Within DFT (r2SCAN), Al$_{2}$GaIn$_{3}$Sb$_{6}$ [#115] (remark: doubtful: it includes the strain energy of another functional's geometry) is found to have a ΔE$_{f}$ of -0.2 eV/atom.
Ta4AsP3 [Cm] was studied in MACE-MPA-0 (machine-learned potential), where its ΔE$_{f}$ equals -0.8 eV/atom.
Within DFT (PBEsol), Zr$_{2}$CN [#12] (remark: doubtful: it includes the strain energy of another functional's geometry) is found to have a ΔE$_{f}$ of -1.5 eV/atom.
Within PET-OMat-S (machine-learned potential), GaLi$_{4}$BSb$_{2}$ [#166] (periodic 2/2 multilayer) is found to have a ΔE$_{f}$ of 0.0 eV/atom.
GaIn$_{2}$Sb$_{3}$ [#119] was studied in SCAN (remark: doubtful: it includes the strain energy of another functional's geometry), where its ΔE$_{f}$ equals -0.2 eV/atom.
A 2D form of TaS$_{2}$ was studied in MACE-MPA-0 (machine-learned potential) (remark: doubtful: it includes the strain energy of another functional's geometry), where its ΔE$_{f}$ equals -1.1 eV/atom.
Zn$_{2}$Cd$_{4}$PtPd [#25] (periodic 1/1 multilayer) was studied in DFT (PBE), where its ΔE$_{f}$ equals -0.2 eV/atom.
Within DFT (r2SCAN), Zn$_{3}$Hg$_{2}$CdSe$_{3}$S$_{3}$ [#8] (periodic 1/1 multilayer) is found to have a ΔE$_{f}$ of -0.6 eV/atom.